Within GGA-PBEsol, Cs4TlCl5 (I4) (-1.2% uniaxial strain along [100]) is found to have an energy relative to the unstrained cell of 0.379 meV/atom and a uniaxial stress, positive in tension of -0.258 GPa. rhombohedral AlAs2B4P3 (R3m) was studied in r²SCAN (remark: without LO-TO splitting), where its highest zone-center phonon equals 769 cm-1.